r2SCAN predicts that a C interstitial (C_{i}) in platinum dialuminide (Fm-3m) (most stable site, C replaces Pt and kicks it off its lattice site, C bonded to 5 Al, displaced Pt off-lattice) (remark: rough, from a coarse k-mesh) has a trace of the relaxation volume tensor of -3.7 Å³.
r2SCAN+rVV10 gives the ligand transfer F* + SiCl2(CH3)2 → Cl* + SiFCl(CH3)2, which hands Cl to the added Ga atom (originally bonded to 6 F) on GaF3(01-12) with one added GaF3 unit (2.01 nm² cell) (remark: not checked against measurements) a binding energy of the reactant on the surface before reaction (negative if bound) of -1.09 eV, a reaction energy from the separated reactants to the adsorbed products, before desorption of -0.37 eV and a reaction energy from the separated reactants to the separated products, in the surface's lowest form found of -0.78 eV.
PBE0-D3(BJ)//ωB97X-D3(BJ) predicts that the gas-phase reaction Hf(CH3)2Cp2 + cyclo[OSiH2OSiH2OSiH2OSiH2] → Hf(OSiH2OSiH2OSiH2OSiH2(cyclo[CHCHCHCHCH]))(CH3)2Cp (second reactant: a molecular model of a siloxane ring of four Si; surface modeled: silica) (remark: not checked against measurements) has a ΔHr(T = 298 K) of 54.8 kJ/mol.
rev-vdW-DF2 gives the band of the bend of OH bonded to Al and Si (mixed with the rock of CH3 bonded to Al; the lower in wavenumber of 2 such; one mode per cell) at the reacting site after the step O-SiMe3* + AlMe3 → O-AlMe2* + SiMe4 (earlier: SiMe3(NMe2) binds at O-H and loses NMe2 as HNMe2) on alpha-cristobalite SiO2 (101) surface carrying 4.9 × 10¹⁴ single silanols/cm² (1.6 nm² surface cell) (remark: such values missed their lab check in r2SCAN+rVV10; the product may have lower forms; less sure, as it couples to atoms that were held) a harmonic vibrational frequency of 561 cm-1.
r2SCAN gives the NV center (V_{C}–N_{C}) in carbon (Fd-3m) (+1 charge state, C_3v configuration) an average distance between the defect N atom and 3 neighboring C atoms of 1.482 Å and a total spin moment m_spin of 0 μB.
DD-r2SCAN + one-dimensional multiphonon theory with HSE06 coupling predicts that W on Hf's site next to interstitial H in HfZrO4 (Pc) (net spin 2 μB at charge +1 and 1 μB at charge 0, in a metastable form at charge +1) (remark: a lower electronic state was found; one vibration describes it poorly; from an extrapolated curve; near or past the s-wave limit, so it only shows fast capture; such values missed their lab check badly, and real capture can be far faster) has a direct MPE electron capture cross section at room temperature (initial charge +1) of 5.4e-13 cm².
transition-state theory on PBEsol predicts that an isolated Al adatom at the B-type step (triangular microfacet) on Pd(111) (remark: the same calculation in r2SCAN+rVV10 missed its lab check on barriers; the adatom is metastable, as it's lower once it enters or rearranges the surface; the program warned about an electronic state) has an adatom jump rate per path on the terrace at 25 °C of 8.2e+09 s⁻¹, an adatom jump rate per path on the terrace at 100 °C of 2.8e+10 s⁻¹ and an adatom jump rate per path on the terrace at 250 °C of 1.2e+11 s⁻¹.
r2SCAN predicts that an O atom (bonded to 2 Ga and 1 Zn; 3.39 Å from the defect) at an O vacancy holding one H (charge -1; as H on metal; the missing O was bonded to 3 Ga; nearest metals Ga at 1.2 Å, Ga at 1.8 Å, Ga at 2.8 Å, Ga at 2.9 Å and Zn at 3.5 Å) in Ga-Zn-O in the amorphous phase (Ga:Zn at. ratio 2:1) (remark: not checked against measurements; a learned potential made the glass; metals trap two of the electrons; without the cell's charged background, about 0.2 eV higher per unit of positive charge; with the core hole its sign may differ) has an O 1s binding energy shift without final-state effects, relative to the O average in the defect-free film of 0.12 eV and an initial-state O 1s core-level binding energy shift relative to the same atom in the defect-free structure of 0.08 eV.